According to rev-vdW-DF2, RbKAgAs (space group P21/m) has a heat of formation of -0.39 eV/atom. According to r2SCAN+rVV10, CsClF (space group I4/mmm) (remark: doubtful) has a harmonic mean of the directional hole effective masses of 5.661 m_e. At the rSCAN level, 2H-Ge (sheared by +3% between the [0001] and [11-20] axes) (remark: doubtful: the gap is so narrow that the bands may be crossed or inverted) shows a calculated Eg of 0.02 eV. At the HSE06 hybrid DFT level, Mg2SnSiN4 (space group I-42m) (pressurized to 4 GPa) shows a calculated Eg of 2.83 eV.